Simulation summary

crystal & functional & remark & result \\
\hline
CsHgF$_{3}$ (100) deposited on BaNiF$_{6}$ (11$\bar{2}$0) & r2SCAN+rVV10 & - & work of interfacial separation 0.548 J m-2; shortest nearest-neighbor distance across the interface 2.30 Å; dipole potential step across the interface -0.877 eV \\
C2/c BiVO4(010) on P-31m SrSb2O6(10-12) & r2SCAN+rVV10 & - & work of interfacial separation 1.07 J m-2; shortest nearest-neighbor distance across the interface 2.07 Å; dipole potential step across the interface -0.113 eV \\
VIr$_{3}$ (100) deposited on Cu (100) & r2SCAN+rVV10 & - & work of interfacial separation 4.19 J m-2; shortest nearest-neighbor distance across the interface 2.39 Å; contact potential difference 0.727 eV \\
cubic CdSe (110) covered by TaSe$_{3}$ (10$\bar{1}$), fit 2 & r2SCAN+rVV10 with HSE06 band edges & this method failed a lab check: a barrier's change between two metals on one substrate & n-SBH 0.559 eV; p-SBH 0.831 eV \\